Calculated properties

[r²SCAN] Cr2CoRh (I4/mmm): ⟨q_Bader⟩(Cr) = 0.62 e, ⟨q_Bader⟩(Co) = -0.21 e, ⟨q_Bader⟩(Rh) = -1.04 e
[r²SCAN] NbCoNi2 (Amm2): ⟨q_Bader⟩(Nb) = 1.27 e, ⟨q_Bader⟩(Co) = -0.37 e, ⟨q_Bader⟩(Ni) = -0.45 e
[r2SCAN+rVV10] CsNaPbS2 (C2/m): ⟨q_Bader⟩(Cs) = 0.79 e, ⟨q_Bader⟩(Na) = 0.82 e, ⟨q_Bader⟩(Pb) = 0.89 e, ⟨q_Bader⟩(S) = -1.26 e
[r²SCAN] AgHg2BS4 (Pmn21): ⟨q_Bader⟩(Ag) = 0.44 e, ⟨q_Bader⟩(Hg) = 0.60 e, ⟨q_Bader⟩(B) = 1.63 e, ⟨q_Bader⟩(S) = -0.82 e
[r²SCAN] CaAu6Sb2 (C2/m): ⟨q_Bader⟩(Ca) = 1.50 e, ⟨q_Bader⟩(Au) = -0.43 e, ⟨q_Bader⟩(Sb) = 0.53 e
[r2SCAN+U] Ca2CrO4Cl (Pbcm): ⟨q_Bader⟩(Ca) = 1.64 e, ⟨q_Bader⟩(Cr) = 2.08 e, ⟨q_Bader⟩(Cl) = -0.81 e, ⟨q_Bader⟩(O) = -1.13 e
[r²SCAN] Mg5ZnGa2 (P63/mmc): ⟨q_Bader⟩(Mg) = 1.43 e, ⟨q_Bader⟩(Zn) = -2.18 e, ⟨q_Bader⟩(Ga) = -2.50 e
[r²SCAN] DyAl3 (R-3m): ⟨q_Bader⟩(Dy) = 1.19 e, ⟨q_Bader⟩(Al) = -0.40 e
[r2SCAN+U+rVV10] CdMn3Cl8 (R-3m): ⟨q_Bader⟩(Cd) = 1.21 e, ⟨q_Bader⟩(Mn) = 1.45 e, ⟨q_Bader⟩(Cl) = -0.70 e
[r²SCAN] Co3FeS8 (R-3): ⟨q_Bader⟩(Co) = 0.73 e, ⟨q_Bader⟩(Fe) = 0.82 e, ⟨q_Bader⟩(S) = -0.38 e
[r2SCAN+rVV10] Cs2TlAsCl6 (P21/c): ⟨q_Bader⟩(Cs) = 0.89 e, ⟨q_Bader⟩(Tl) = 0.75 e, ⟨q_Bader⟩(As) = 1.34 e, ⟨q_Bader⟩(Cl) = -0.65 e
[r²SCAN] ErCuP2 (Pnma): ⟨q_Bader⟩(Er) = 1.71 e, ⟨q_Bader⟩(Cu) = 0.18 e, ⟨q_Bader⟩(P) = -0.95 e
[r2SCAN+rVV10] Cu2GeSiTe4 (Fmm2): ⟨q_Bader⟩(Cu) = 0.23 e, ⟨q_Bader⟩(Ge) = 0.42 e, ⟨q_Bader⟩(Si) = 0.77 e, ⟨q_Bader⟩(Te) = -0.41 e
[r²SCAN] Ti2MnNiPt2Al2 (P-4m2): ⟨q_Bader⟩(Ti) = 1.49 e, ⟨q_Bader⟩(Mn) = -0.49 e, ⟨q_Bader⟩(Ni) = -0.83 e, ⟨q_Bader⟩(Pt) = -2.70 e, ⟨q_Bader⟩(Al) = 1.87 e
[r²SCAN] BaCa3Ag2 (C2/m): ⟨q_Bader⟩(Ba) = 1.05 e, ⟨q_Bader⟩(Ca) = 1.02 e, ⟨q_Bader⟩(Ag) = -2.05 e
[r²SCAN] Y2AgAl (P4/mmm): ⟨q_Bader⟩(Y) = 1.51 e, ⟨q_Bader⟩(Ag) = -1.50 e, ⟨q_Bader⟩(Al) = -1.53 e